At the PBEsol level, In2GeGa2Te5 (R3m) (-1.5% biaxial strain in the (0001) plane, other dimensions held) (remark: doubtful) shows a strain energy of 4.473 meV/atom.
At the PBEsol level, Sc3InAlN5 (I4mm, tetragonal) (+2% biaxial strain parallel to (110)) shows a strain energy of 10.01 meV/atom and a mean biaxial stress (tension positive) of 7.122 GPa.
At the PBE level, Cs2Zn3ZrF12 (R-3m, rhombohedral) (+3.6% (0001) biaxial strain, out-of-plane dimension fixed) shows a strain energy of 14.43 meV/atom and a mean biaxial stress (tension positive) of 3.343 GPa.
According to PBEsol, Y2TaNbO8 (P-4m2, tetragonal) (-1% biaxial strain parallel to (100)) has a strain energy of 3.302 meV/atom and a mean biaxial stress (tension positive) of -3.361 GPa.